Computed values

Calculations on the reaction SiH2* → Si* + H2(g) (elimination from an adsorbed fragment; the group's H leaves with one of its own H atoms) bridging the two atoms of one dimer (Ge and Ge) on otherwise hydrogen-terminated Ge(001) 2x1 surface (surface cell area 2.56 nm²) with r²SCAN+rVV10 (remark: the saddle covers only part of the step) yield a R(H-H) in the transition-state geometry, new bond of 0.90 Å, a TS bond length of the shorter of the two Si–H bonds that are cleaved of 1.70 Å, a TS bond length of the longer of the two Si–H bonds that are cleaved of 1.75 Å and a lower bound on the imaginary mode frequency at the first-order saddle point of 110 1/cm.

With r²SCAN+rVV10, we obtain for the reaction H(g) + H* → H2(g) (abstraction by a radical) at a surface C atom on H-covered diamond(111) (surface cell area 0.88 nm²) a R(H-H) in the transition-state geometry, new bond of 0.96 Å, a transition-state interatomic distance of the C–H bond broken in the reaction of 1.35 Å and a lower bound on the imaginary mode frequency at the first-order saddle point of 972 1/cm.

With r²SCAN+rVV10, we obtain for the reaction O-H* + MoCp2H2 → O-MoH(C5H5)2* + H2 (MoCp2H2 = bis(cyclopentadienyl)dihydridomolybdenum) on OH- and NH-terminated β-Si3N4(0001) (6.0 OH/nm², 6.0 NH/nm²) (1.50 nm² surface unit cell) (remark: the slab has a lower form) a H-H separation at the saddle point (bond formed in the reaction) of 0.78 Å, a Mo–O separation at the saddle point for the bond that forms of 2.83 Å, an O–H separation at the saddle point for the bond that breaks of 1.84 Å, a Mo–H separation at the saddle point for the bond that breaks of 2.29 Å, a lower bound on the saddle-point imaginary frequency of 459 1/cm and a zero-point vibrational energy (ZPVE) correction to the transition-state energy vs separated reactants of -0.08 eV.

Calculations on the reaction Ge-H* + SiH4 → Ge-SiH3* + H2 on Si0.5Ge0.5(100)(2×1) at 1 ML H coverage (one H on each dimer atom) (1.22 nm² surface unit cell) with r²SCAN+rVV10 (remark: one random arrangement of the alloy) yield a H-H separation at the saddle point (bond formed in the reaction) of 0.80 Å, a Si–Ge separation at the saddle point for the bond that forms of 3.75 Å, a Ge–H separation at the saddle point for the bond that breaks of 2.36 Å, a Si–H separation at the saddle point for the bond that breaks of 2.02 Å, a lower bound on the saddle-point imaginary frequency of 330 1/cm and a zero-point vibrational energy (ZPVE) correction to the transition-state energy vs separated reactants of 0.02 eV.

Calculations on the reaction CH3* + H* → CH2* + H2(g) (elimination from an adsorbed fragment; the group's H leaves with the other site's H) at an atom of a step's edge and the lower terrace's nearest (C-CH3 and Si-H) on stepped 4H-SiC(0001) surface with bilayer steps, H-terminated except at the reaction site (surface cell area 2.62 nm²) with r²SCAN+rVV10 yield a R(H-H) in the transition-state geometry, new bond of 0.91 Å, a transition-state interatomic distance of the C–H bond broken in the reaction of 1.70 Å, a transition-state interatomic distance of the Si–H bond broken in the reaction of 1.84 Å and a lower bound on the imaginary mode frequency at the first-order saddle point of 1124 1/cm.

With r²SCAN+rVV10, we obtain for the reaction H2 → H* + H* (dissociative adsorption) on adsorbate-free Co(0001) (surface cell area 0.84 nm²) a R(H-H) in the transition-state geometry, bond broken of 1.16 Å and a lower bound on the imaginary mode frequency at the first-order saddle point of 880 1/cm.

With r²SCAN+rVV10, we obtain for the reaction O-H* + AlHMe2 → O-AlMe2* + H2 (AlHMe2 = hydridodimethylaluminium) on methylated a-SiO2 (SiOCH model) with 2.8 Si-CH3 and 1.4 OH per nm² (1.45 nm² surface unit cell) (remark: one patch of a glass that a learned potential made; the slab may have a lower form) a H-H separation at the saddle point (bond formed in the reaction) of 1.19 Å, an Al–O separation at the saddle point for the bond that forms of 1.93 Å, an O–H separation at the saddle point for the bond that breaks of 1.13 Å, an Al–H separation at the saddle point for the bond that breaks of 1.73 Å, a lower bound on the saddle-point imaginary frequency of 862 1/cm and a zero-point vibrational energy (ZPVE) correction to the transition-state energy vs separated reactants of -0.02 eV.

With r²SCAN+rVV10, we obtain for the reaction NH3(g) + H* → NH2* + H2(g) (exchange with a surface group; the molecule's H atom bonds to the surface group's H atom, and the rest of the molecule stays on the surface) at a surface Al atom on otherwise clean AlN(10-10) (1.23 nm² cell) (remark: the saddle covers only a later part of the step; the saddle may be that of another motion) a R(H-H) in the transition-state geometry, new bond of 0.76 Å, a transition-state interatomic distance of the N–H bond broken in the reaction of 2.74 Å, a transition-state interatomic distance of the Al–H bond broken in the reaction of 3.78 Å and a lower bound on the imaginary mode frequency at the first-order saddle point of 297 1/cm.

Calculations on the reaction SiH4(g) + H* → SiH3* + H2(g) (exchange with a surface group; the molecule's H atom bonds to the surface group's H atom, and the rest of the molecule stays on the surface) at a surface N atom on H-terminated GaN(000-1) (0.75 ML H coverage, 1.05 nm² surface cell) with r²SCAN+rVV10 yield a R(H-H) in the transition-state geometry, new bond of 0.95 Å, a transition-state interatomic distance of the Si–H bond broken in the reaction of 1.97 Å, a transition-state interatomic distance of the N–H bond broken in the reaction of 1.39 Å and a lower bound on the imaginary mode frequency at the first-order saddle point of 878 1/cm.

With r²SCAN+rVV10, we obtain for the reaction H* + H* → H2(g) (recombinative desorption) at the two atoms of one dimer (Si-H and Si-H) on H-covered Si(001)-2×1, with one Sb atom in the nearest like top site that isn't bonded to the site (no H on Sb, 2.36 nm² cell) a R(H-H) in the transition-state geometry, new bond of 0.97 Å, a TS bond length of the shorter of the two Si–H bonds that are cleaved of 1.68 Å, a TS bond length of the longer of the two Si–H bonds that are cleaved of 2.11 Å and a lower bound on the imaginary mode frequency at the first-order saddle point of 858 1/cm.

With r²SCAN+rVV10, we obtain for the reaction H* + H* → H2(g) (recombinative desorption) at neighbouring atoms of two dimers in one row (Si-H and Si-H) on hydrogen-covered silicon (001)-2×1 surface with a single subsurface gallium atom immediately under the reacting site (surface cell area 2.36 nm²) a R(H-H) in the transition-state geometry, new bond of 0.92 Å, a TS bond length of the shorter of the two Si–H bonds that are cleaved of 1.94 Å, a TS bond length of the longer of the two Si–H bonds that are cleaved of 1.95 Å and a lower bound on the imaginary mode frequency at the first-order saddle point of 908 1/cm.

With r²SCAN+rVV10, we obtain for the reaction Si-H* + AcOH → Si-OAc* + H2 (AcOH = acetic acid) on Si(100)-(2×1), with one H on each dimer atom (1.18 nm² cell) a H-H separation at the saddle point (bond formed in the reaction) of 1.04 Å, an O–Si separation at the saddle point for the bond that forms of 1.85 Å, a Si–H separation at the saddle point for the bond that breaks of 1.71 Å, an O–H separation at the saddle point for the bond that breaks of 1.18 Å, a lower bound on the saddle-point imaginary frequency of 763 1/cm and a zero-point vibrational energy (ZPVE) correction to the transition-state energy vs separated reactants of -0.10 eV.

Calculations on the reaction H* + H* → H2(g) (recombinative desorption) at neighbouring atoms of two dimers in one row (Si-H and Si-H) on otherwise bare Si0.25Ge0.75(001)-2×1 (surface cell area 2.51 nm²) with r²SCAN+rVV10 (remark: one random arrangement of the alloy) yield a R(H-H) in the transition-state geometry, new bond of 0.91 Å, a TS bond length of the shorter of the two Si–H bonds that are cleaved of 1.92 Å, a TS bond length of the longer of the two Si–H bonds that are cleaved of 1.99 Å and a lower bound on the imaginary mode frequency at the first-order saddle point of 357 1/cm.

Calculations on the reaction H* + H* → H2(g) (recombinative desorption) at neighbouring atoms of two dimers in one row (Si-H and Si-H) on H-covered Si(001) 2×1 with one P atom bonded to the first atom as its dimer partner (bare P (no H), cell area 2.36 nm²) with r²SCAN+rVV10 yield a R(H-H) in the transition-state geometry, new bond of 0.80 Å, a TS bond length of the shorter of the two Si–H bonds that are cleaved of 2.31 Å, a TS bond length of the longer of the two Si–H bonds that are cleaved of 2.31 Å and a lower bound on the imaginary mode frequency at the first-order saddle point of 279 1/cm.